Simulation summary

[MGGAC] Sc2HfN2 [R-3m]: electronic density of states near the Fermi level (within about 0.4 eV) = 0.502 states/eV per atom
[r2SCAN+SOC] η-Ta2N3 [Pnma] (remark: doubtful: the cell's symmetry or starting geometry may have kept it from a lower structure): electronic density of states near the Fermi level (within about 0.4 eV) = 0.269 states/eV per atom
[DFT (PBEsol)] Zr2TiNbN4 [P4mm]: electronic density of states near the Fermi level (within about 0.4 eV) = 0.377 states/eV per atom
[DFT (r2SCAN)] Hf₂CrSi₂ [No. 127], neutral O interstitial defect (Oᵢ), 30 atoms per supercell: electronic density of states near the Fermi level (within about 0.4 eV) = 0.471 states/eV per atom, spin polarisation near the Fermi level = 5.86 %, net spin magnetization integrated over the cell = 8.145 Bohr magnetons, highest spin moment of any atom = 2.427 Bohr magnetons
[hybrid DFT (HSE06)] Ag₂CrO₂ [No. 164], neutral Ag antisite on the Cr site (AgCr), 35 atoms per supercell: electronic density of states near the Fermi level (within about 0.4 eV) = 0.146 states/eV per atom, spin polarisation near the Fermi level = 65.55 %, net spin magnetization integrated over the cell = 14.64 Bohr magnetons, highest spin moment of any atom = 2.439 Bohr magnetons
[MS0] Ba₂Mg₃Si₄ [No. 2], Zr atom occupying a Ba lattice site (ZrBa) (14-fold site), sublattice concentration 1/8: electronic density of states near the Fermi level (within about 0.4 eV) = 0.301 states/eV per atom
[hybrid DFT (HSE06)] Pd6Ag2Ge [P-62m]: electronic density of states near the Fermi level (within about 0.4 eV) = 0.293 states/eV per atom
[DFT (r2SCAN)] Sr₄SbTe₃ [No. 221], Bi atom occupying a Sb lattice site (BiSb), sublattice concentration 1/4: electronic density of states near the Fermi level (within about 0.4 eV) = 0.528 states/eV per atom
[hybrid DFT (HSE06)] PdAl₅ [No. 140], Ni atom occupying a Pd lattice site (NiPd), sublattice concentration 1/8: electronic density of states near the Fermi level (within about 0.4 eV) = 0.219 states/eV per atom
[TM] Zr₆TiBi₂ [No. 189], Hf atom occupying a Zr lattice site (HfZr) (14-fold site), 8.33% Hf doping: electronic density of states near the Fermi level (within about 0.4 eV) = 0.795 states/eV per atom
[DFT (PBEsol)] Lu₅Si₃ [No. 193], As atom occupying a Si lattice site (AsSi), 8.33% As doping: electronic density of states near the Fermi level (within about 0.4 eV) = 0.550 states/eV per atom
[DFT (LDA)] HfZrIr₄Zn₂ [No. 123], neutral Ir vacancy defect (VIr), 32 atoms per supercell: electronic density of states near the Fermi level (within about 0.4 eV) = 0.284 states/eV per atom
[DFT (r2SCAN)] Fe₅Co₂Ni [No. 160], Mn atom occupying a Fe lattice site (MnFe) (site 2 of 5), sublattice concentration 1/20: electronic density of states near the Fermi level (within about 0.4 eV) = 0.645 states/eV per atom, spin polarisation near the Fermi level = -55.58 %, net spin magnetization integrated over the cell = 75.23 Bohr magnetons, highest spin moment of any atom = 3.587 Bohr magnetons
[DFT (r2SCAN)] Sr₂Au₄Ga₃Al [No. 21], Pd atom occupying an Au lattice site (PdAu) (site 3 of 3), sublattice concentration 1/12: electronic density of states near the Fermi level (within about 0.4 eV) = 0.433 states/eV per atom
[r2SCAN+SOC] Ti3NbRu4 [P4/mmm]: electronic density of states near the Fermi level (within about 0.4 eV) = 0.541 states/eV per atom
[DFT (PBEsol)] BaLaCuO₄ [No. 107]: electronic density of states near the Fermi level (within about 0.4 eV) = 0.263 states/eV per atom
[OFR2] molybdenum mononitride (MoN) [No. 156], La atom occupying a Mo lattice site (LaMo), sublattice concentration 1/18: electronic density of states near the Fermi level (within about 0.4 eV) = 0.497 states/eV per atom
[rVV10] NbW₃Se₇Te [No. 156], neutral W vacancy defect (VW) (site 2 of 3), 48 atoms per supercell: electronic density of states near the Fermi level (within about 0.4 eV) = 0.358 states/eV per atom
[hybrid DFT (HSE06)] molybdenum phosphide (MoP) [No. 156], Al atom occupying a Mo lattice site (AlMo), sublattice concentration 1/18: electronic density of states near the Fermi level (within about 0.4 eV) = 0.310 states/eV per atom
[DFT (PBEsol)] Ti₂ZnSb₃ [No. 115], In atom occupying a Zn lattice site (InZn), sublattice concentration 1/4: electronic density of states near the Fermi level (within about 0.4 eV) = 0.623 states/eV per atom
[hybrid DFT (HSE06)] LaPtGe₃ [No. 10]: electronic density of states near the Fermi level (within about 0.4 eV) = 0.257 states/eV per atom
[DFT (r2SCAN)] Sc₄ZrN₄ [No. 87], In atom occupying a Sc lattice site (InSc), sublattice concentration 1/16: electronic density of states near the Fermi level (within about 0.4 eV) = 0.345 states/eV per atom
[HISS] Co₄BC [No. 43]: electronic density of states near the Fermi level (within about 0.4 eV) = 0.341 states/eV per atom
[hybrid DFT (HSE06)] ZrTiCu₂Si₄ [No. 99], neutral Ti vacancy defect (VTi), 32 atoms per supercell: electronic density of states near the Fermi level (within about 0.4 eV) = 0.324 states/eV per atom